DFT results

Crystal, Symmetry, System, Method, Remark, "Activation energy for Sc-vacancy-mediated diffusion at equilibrium under Sc-rich conditions, referenced to the most stable site [eV]", "Equilibrium activation energy for diffusion by the Al vacancy mechanism, relative to its most stable site (Sc-rich limit) [eV]", "Equilibrium activation energy for diffusion by the Sc vacancy mechanism, relative to its most stable site (Al-rich limit) [eV]", "Activation energy for Al-vacancy-mediated diffusion at equilibrium under Al-rich conditions, referenced to the most stable site [eV]"
AlSc, Pm-3m, "Mo in solid solution, chemical potentials bounded by the elemental phases or spontaneous vacancy formation, competing compounds not considered", DFT-r2SCAN, this method missed its lab check; this route is in doubt, 5.31, 3.52, 2.35, 4.51